Computed values

compound; symmetry; theory; result
wurtz-stannite Cu₂HgSiS₄; -; HSE06 with independent particles; "electronic contribution to the relative permittivity from HSE06 bands at the independent-particle level 6.47; optical absorption coefficient at 248 nm (HSE06 bands) 55.86 per μm"
LiCa₃OsO₆; R3̄c, no. 167; HSE06 with independent particles; "electronic contribution to the relative permittivity from HSE06 bands at the independent-particle level 4.14; optical absorption coefficient at 193 nm (HSE06 bands) 19.49 per μm"
Cu₂ZnSiSe₄ (copper zinc silicon selenide); Pmn2₁, no. 31; HSE06 with independent particles; "electronic contribution to the relative permittivity from HSE06 bands at the independent-particle level 6.71; optical absorption coefficient at 248 nm (HSE06 bands) 75.12 per μm"
CuZn₂GaTe₄; I4̄2m, no. 121; HSE06 with independent particles; "electronic contribution to the relative permittivity from HSE06 bands at the independent-particle level 7.90; optical absorption coefficient at 248 nm (HSE06 bands) 98.87 per μm"
NaZn₂GaTe₄; I4̄2m, no. 121; HSE06 with independent particles; "electronic contribution to the relative permittivity from HSE06 bands at the independent-particle level 6.61; optical absorption coefficient at 248 nm (HSE06 bands) 83.31 per μm"